Simulation summary

formula	space group	method	theoretical bandgap energy [eV]	lab value
CsRbNaCl3	P21/m	HSE06	6.0	-
YAg₂Sn	Pmmn	r2SCAN	0.0	-
Bi2O2(C4O4)	C2/m	HSE06	3.4	-
CsCeO(AsO4)	C2/c	HSE06	3.8	-
barium titanate (BaTiO₃)	C2/m	HSE06	5.3	BaTiO3 (P4mm): band gap 3.23 eV
K₃Sr₂MoO₆	C2/m	HSE06	2.0	-
Nb₂CoGa₃	P6₃/mmc	r2SCAN	0.0	-
Ca₂Zn₂Ga	C2/m	r2SCAN	0.0	-